DFT results

formula	space group	case	experiment	theory	theoretical widest gap near the Fermi level [eV]	theoretical gap between filled and empty levels [eV]
α-P3N5	C2/c	As substituting for N (site 2 of 3), 1 in 20	P3N5 (amorphous): optical gap = 5.1 eV (film, approximate value)	GGA-PBEsol	2.251	2.251